First-principles data

interstitial H near the interface of SiO2 on Si(110), 1.5 Å into the Si from interface 1, bonded to 2 Si at charge +1, bonded to 1 Si at charge -1 by TASK (remark: one site in one model; a metastable level in HSE06; its depth differs with its charge; the same calculation in HSE06 missed its lab check) -> thermodynamic charge-state transition energy (0/-1) from the top of the silicon valence band 0.55 eV
interstitial H near the HfO2/Si(001) interface, 3.7 Å into Si, measured from interface 1, the upper (001) Si face in contact with HfO2, 2 Si bonds (q = +1), 1 Si bonds (q = -1) by HSE (remark: one site in one model; a metastable level; this method missed its lab check) -> thermodynamic charge-state transition energy (+1/0) from the top of the silicon valence band 0.82 eV, CTL (+1/0) depth below the Si CBM 0.30 eV, trap energy E_T − E_V for the +1/0 transition, with respect to the a-HfO2 valence band 3.04 eV, trap level (+1/0) below E_C of a-HfO2 2.52 eV
interstitial H near the interface of Si3N4 on Si(001), 1.6 Å into the Si from interface 2, bonded to 2 Si at charge +1, bonded to 1 Si at charge -1 by TASK (remark: one site in one model; the same calculation in HSE06 missed its lab check) -> thermodynamic charge-state transition energy (+1/-1) from the top of the silicon valence band 0.93 eV
Si dangling bond (backed by three Si) near the interface of HfO2/nitrided SiO2 on Si(001), 0.5 Å inside the Si from interface 4, where its bottom (001) surface meets SiO2 by TASK (remark: one site in one model; the same calculation in HSE06 failed its lab check) -> thermodynamic charge-state transition energy (0/-1) from the top of the silicon valence band 0.79 eV
nitrogen vacancy near the Si2N2O/Si(001) interface, 0.4 Å into the Si from interface 2, Si coordination 3 by HISS (remark: one site in one model; a metastable level in HSE06; the same calculation in HSE06 missed its lab check) -> thermodynamic charge-state transition energy (0/-1) from the top of the silicon valence band 1.35 eV
oxygen vacancy near the Si4O5N2/Si(001) interface, layer: amorphous Si4O5N2, distance from interface 1: 2.8 Å, bonded atoms: 2 Si by r²SCAN (remark: one site in one model; one charge is only metastable; the same calculation in HSE06 missed its lab check) -> thermodynamic charge-state transition energy (+2/+1) from the top of the silicon valence band -0.68 eV
V_O near the interfaces of a Hf0.5Zr0.5O2/SiO2 bilayer on Si(001), 0.4 Å into the amorphous SiO2 from interface 3, the second interface of SiO2 with Hf0.5Zr0.5O2, at a site bonded to 1 Hf + 1 Si + 1 Zr by HSE (remark: one site in one model; one charge is only metastable; not converged with the cell's size; this method missed its lab check) -> thermodynamic charge-state transition energy (+1/0) from the top of the silicon valence band -1.23 eV, CTL (+1/0) depth below the Si CBM 2.36 eV, trap energy E_T − E_V for the +1/0 transition, with respect to the a-Hf0.5Zr0.5O2 valence band 2.06 eV, trap level (+1/0) below E_C of a-Hf0.5Zr0.5O2 3.25 eV, trap energy E_T − E_V for the +1/0 transition, with respect to the a-SiO2 valence band 2.62 eV, trap level (+1/0) below E_C of a-SiO2 4.85 eV
interstitial H near the interfaces of the Si(001)/SiO2/ZrO2 stack, 1.0 Å into the Si from interface 1, the upper (001) face of Si against SiO2, bonded to 2 Si at charge +1, bonded to 1 Zr at charge -1 by r²SCAN (remark: one site in one model; one charge is only metastable; a lower state of another sort isn't counted; the same calculation in HSE06 missed its lab check) -> thermodynamic charge-state transition energy (+1/0) from the top of the silicon valence band 0.79 eV